Calculated properties

compound; space group; theory; result
tetragonal La2YMgO (lanthanum yttrium magnesium oxide); P4/mmm; r2SCAN+rVV10; "interband part of Im ε(ω) at a photon energy of 3 eV 6.6; interband part of Im ε(ω) at a photon energy of 5 eV 3.4"
triclinic C13H15N3O2S; P-1; r2SCAN+rVV10; "EFG tensor eigenvalue Vzz for S 5.43 ×10²¹ V/m²; η of the EFG at S 0.26; size of the S NMR quadrupolar coupling CQ 9.12 MHz; highest-frequency S NQR line 4.61 MHz"